Simulation summary

Q: What does r2SCAN+rVV10 give for the reaction O-H* + AlCl3 → O-AlCl2* + HCl (first ligand exchange) on hydroxylated hexagonal La2O3(0001), with 10.0 OH per nm² (1.20 nm² cell)?
A: The new Al-O bond length in the product is 1.71 angstrom.

Task: estimate the r2SCAN+rVV10 result for the reaction O-AlEt2* + H2O → O-AlEt(OH)* + C2H6 (co-reactant's ligand exchange; following O-H* + AlEt3 → O-AlEt2* + C2H6; the grafted Al is bonded to one O and one OH of the surface) on α-Al₂O₃(0001), hydroxylated, 15.3 bridging OH groups/nm² (cell cross-section 1.37 nm² parallel to the surface).
Answer: new Al-O bond length in the product 1.76 angstrom and new H-O bond length in the product 0.98 angstrom

Task: estimate the r2SCAN+rVV10 result for the reaction O-AlMe(OiPr)* + H2O → O-Al(OH)(OiPr)* + CH4 (co-reactant's ligand exchange; following O-H* + AlMe2(OiPr) → O-AlMe(OiPr)* + CH4; the grafted Al is bonded to one O and one OH of the surface) on SiO₂(101) surface (α-cristobalite) bearing 4.9 OH/nm² as single silanols (cell cross-section 1.63 nm² parallel to the surface).
Answer: new Al-O bond length in the product 1.70 angstrom

Task: estimate the r2SCAN+rVV10 result for the reaction O-H* + O-AlMe2* → (O)2AlMe* + CH4 (later ligand exchange; following O-H* + AlMe3 → O-AlMe2* + CH4; the grafted Al is bonded to one O and one OH of the surface) on amorphous InGaZnO4 with 6.9 OH per nm² (1.16 nm² cell) (remark: one patch of a glass that a learned potential made).
Answer: new Al-O bond length in the product 1.83 angstrom

Q: What does r2SCAN+rVV10 give for the reaction O-H* + AlMe3 → O-AlMe2* + CH4 (AlMe3 = trimethylaluminium) on O-terminated TiN(111) with 1 ML O on the sites of the next N layer and H on 1/3 of the O atoms (cell footprint 0.93 nm²)?
A: The newly formed Al-O bond length in the product is 1.75 angstrom.